| compound | symmetry | system | theory | remark | result |
|---|---|---|---|---|---|
| NbP | P63/mmc | started as wurtzite | revPBE | doubtful | density of states within about 0.2 eV of the Fermi level 0.521 states/eV per atom; mean Fermi velocity 4.201 10⁵ m/s |
| Si₂CGe | No. 25 | - | PBE | - | density of states within about 0.2 eV of the Fermi level 0.128 states/eV per atom |
| hcp Cu | - | +1% biaxial strain in the (11-20) plane | LDA | - | density of states within about 0.2 eV of the Fermi level 0.313 states/eV per atom; mean Fermi velocity 10.01 10⁵ m/s; energy relative to the unstrained cell 1.884 meV/atom; mean in-plane stress, positive in tension 2.806 GPa |
| face-centered cubic Pt | - | - | SCAN | - | density of states within about 0.2 eV of the Fermi level 1.616 states/eV per atom; mean Fermi velocity 4.514 10⁵ m/s |
| InCuNaS₃ | No. 44 | - | PBE+D3(BJ) | - | density of states within about 0.2 eV of the Fermi level 0.421 states/eV per atom |
| PtLa₂Si₆ | No. 38 | -1.6% biaxial strain in the (001) plane | PBE | - | density of states within about 0.2 eV of the Fermi level 0.342 states/eV per atom |
| SnGe | No. 166 | - | r2SCAN | - | density of states within about 0.2 eV of the Fermi level 0.146 states/eV per atom |
| B2 ZnAu | - | - | rSCAN | - | density of states within about 0.2 eV of the Fermi level 0.226 states/eV per atom; mean Fermi velocity 15.30 10⁵ m/s |